Simulation summary

- ordered Sc₀.₇₅Al₀.₂₅N (P4/mmm, tetragonal): GGA-PBEsol calculated energy separation between the highest filled and lowest empty states 0.000 eV
- ordered Ge₀.₁₂₅Si₀.₈₇₅ (R3m, rhombohedral), neutral missing silicon atom (VSi) (site 3 of 7), 32-atom cell: GGA-PBEsol calculated energy separation between the highest filled and lowest empty states 0.000 eV
- Cd5ZnSSe5 (Cm), Au substituting for Cd (site 1 of 5), 10% Au: GGA-PBE (remark: doubtful: the moment doesn't fit the electron count, so bands are partly filled on this k-mesh) calculated energy separation between the highest filled and lowest empty states 0.000 eV
- InGa₂AsSb₂ (I-4m2, tetragonal): GGA-PBEsol calculated energy separation between the highest filled and lowest empty states 0.000 eV
- marcasite FeS₂ (Pnnm, orthorhombic), neutral sulfur on the iron site (SFe), 24-atom cell: DFT-LDA (remark: doubtful: the moment doesn't fit the electron count, so bands are partly filled on this k-mesh) calculated energy separation between the highest filled and lowest empty states 0.000 eV
- InGaAlP₃ (P3m1, trigonal), silicon dopant on a gallium site (SiGa), 1 in 4: HSEsol calculated energy separation between the highest filled and lowest empty states 0.000 eV
- ordered MoSe₁.₂₅S₀.₇₅ (Cm, monoclinic), antimony dopant on a molybdenum site (SbMo) (site 2 of 4), 1 in 8: r²SCAN+rVV10 calculated energy separation between the highest filled and lowest empty states 0.000 eV
- HfPtSi (Pnma, orthorhombic), silver dopant on a platinum site (AgPt), 12.5% Ag: GGA-PBEsol calculated energy separation between the highest filled and lowest empty states 0.000 eV